DFT results

O-deficient, Er-doped monoclinic ZrO2 (P21/c), 6.25% of cation sites holding Er and 1.56% of O sites empty for charge neutrality, clamped to the polar phase's (001) plane at 0% biaxial strain, in its own lowest orientation, one quasi-random Zr30Er2O63 cell / DFT (PBEsol) (remark: not checked against measurements) / one third of the trace of the static dielectric tensor at fixed strain: 20.1 / static κ normal to the film at fixed strain, long axis out-of-plane, 2-fold axis in-plane: 17.0 / average high-frequency dielectric constant ε∞: 5.23 / lowest principal static dielectric constant at constant strain: 16.8 / intermediate principal value of the clamped static dielectric tensor: 21.3 / highest principal static k value at fixed strain: 22.2
amorphous In-Ga-Zn-O (In:Ga:Zn = 2:2:1), O atom (bonded to 1 In, 1 Ga and 1 Zn; 3.54 Å from the defect) at interstitial H (charge +1; as a hydroxyl; nearest metals Zn at 2.4 Å, In at 2.6 Å, In at 2.7 Å, Zn at 2.8 Å and Ga at 2.9 Å) / r2SCAN meta-GGA (remark: such values missed their lab check; a learned potential made the glass; the sign means little, as η is near 1) / ¹⁷O C_Q: -5.07 MHz / quadrupolar asymmetry: 0.99
O_i in a-In-Ga-Zn-O (In:Ga:Zn = 3:1:1), at a site where it rests at charge 0 as a peroxide ion, with O bonded to Ga at 2.08 Å, In at 2.11 Å, and O bonded to In at 2.18 Å, In at 2.24 Å, In at 2.43 Å, Fermi level at the conduction band minimum, against ½O2 / DD-PBE0 (remark: a learned potential made the glass; not checked against measurements, and a related check on crystals missed; a single hole may be bound too weakly; one site in one model; a lower form of another sort isn't counted) / E_form, charge state -1: 0.04 eV
aqueous [Zn(C3H3NS)(H2O)5]²⁺ ion, octahedral, singlet, ligand bound by 1 ring N; ligand, in any protonation state: thiazole / ωB97M-V/SMD//B3LYP-D4 with no outer waters / IAO partial charge of Zn: 1.56 e / intrinsic atomic orbital charge on the thiazole ligand: 0.10 e / mean IAO charge of the aqua ligands: 0.07 e / partial charge on the most positive H atom from intrinsic atomic orbital analysis: 0.434 e
pristine (110) facet of NiAl, recoil ejection of Al from the surface, kick along the outward normal to the Al atom, which has 6 Al-Ni and 4 Al-Al bonds to the surface and is outermost, 0.92 nm² cell at 0 K, one trajectory after a recoil of 6.623 eV / r2SCAN molecular dynamics / outward z-displacement of Al at time 72.89 fs: 3.56 Å / outward z-displacement of Al at time 87.97 fs: 4.01 Å
Al(CH2CHCH2)I adsorbed on the Al/Co-terminated CoAl(110) surface / RPBE//rev-vdW-DF2 (remark: the same calculation in rev-vdW-DF2 missed its lab check) / formation energy relative to Al(s), CH4(g), HI(g) and H2(g): 1.25 eV
Heusler CuAuZn2, r2SCAN structure / DFT (PBEsol) (remark: the lattice has imaginary phonons at 295 K in one or more functionals) / ρ₀λ figure of merit in the constant-mean-free-path approximation: 8.00 ×10⁻¹⁶ Ω m²
Mo segregant at the coincidence interface between Cu(111) and β-Si3N4(0001), one solute atom per 0.50 nm², matched at 9:1 surface cells, rotated by 0°, Si3N4 strained by -0.3% and -0.3% / r2SCAN meta-GGA (remark: this method missed its lab check; an idealized interface, with no sites tried inside the Si3N4; the conductor would break within itself first; the fracture surfaces are metastable; includes a transfer of charge that parted faces wouldn't have) / Rice-Wang change in work of separation per solute atom, solute on the Si3N4 fracture surface (negative if embrittling): -0.53 eV / change in work of separation per unit area, solute on the Si3N4 fracture surface: -0.17 J m⁻²
neutral Te atom interacting with a neutral Xe atom in vacuum, lowest electronic state found, head-on collision, by centre-of-mass energy / scalar-relativistic ωB97M-V (remark: not checked against measurements) / turning-point distance for a collision energy of 1 eV: 2.603 Å / turning-point distance for a collision energy of 3 eV: 2.267 Å / turning-point distance for a collision energy of 10 eV: 1.957 Å / turning-point distance for a collision energy of 30 eV: 1.662 Å / turning-point distance for a collision energy of 100 eV: 1.320 Å / turning-point distance for a collision energy of 300 eV: 1.028 Å
beta-gallia, phosphorus-for-oxygen substitution, charge 0, spin 1/2, on the O site with 3 Ga at a mean 1.91 Å, about Cs symmetry, nucleus: P with 3 Ga at 2.20 to 2.28 Å, part of the defect and with the most spin / HSE06 hybrid DFT (remark: this charge is never the stable one; the isotropic part lacks core polarization) / ³¹P A-tensor principal component of least magnitude: 117 MHz / ³¹P A-tensor principal component of second-largest magnitude: 118 MHz / largest-magnitude principal value of the ³¹P hyperfine tensor: 860 MHz
CO2(ads) → CO(ads) + O(ads) on hexagonal MoSi2(10-11) (Si termination) / optB88-vdW//rev-vdW-DF2 (remark: not checked against measurements) / ΔE_rxn (species adsorbed separately): -1.08 eV
reaction TiCpCl3(g) + 7/6 Si3H8(g) → TiSi2(s) + CpH(g) + 3/2 SiCl2(g) + 25/6 H2(g) / rev-vdW-DF2 (remark: this method missed its lab check, putting depositions too far uphill) / reaction energy without zero-point or thermal corrections: 2.29 eV / free energy change of the reaction at 200 °C, 1 bar of each gas: -0.38 eV / free energy change of the reaction at 300 °C, 1 bar of each gas: -0.89 eV / free energy change of the reaction at 400 °C, 1 bar of each gas: -1.39 eV